amorphous InGaZnO4 with an O vacancy, quenched at a rate of 270 K/ps, average for O sites with 1 In, 2 Ga and 1 Zn nearest neighbors
functional: DFT (r2SCAN)
remark: a learned potential made the glass; not checked against measurements
energy relative to the average O site, charge +2: 0.00 eV